Crystal & Space group & System & Method & Thermopower at 300 K for a doping level of 1e+18 cm⁻³ [uV/K] & Thermopower at 300 K for a doping level of 1e+19 cm⁻³ [uV/K] & Thermopower at 300 K for a doping level of 1e+20 cm⁻³ [uV/K] & Thermopower at 300 K for a doping level of 1e+21 cm⁻³ [uV/K] \\
\hline
YLa$_{3}$S$_{6}$ & R$\bar{3}$ & hole carriers & HSE06 + spin-orbit coupling & 577 & 382 & 212 & 88 \\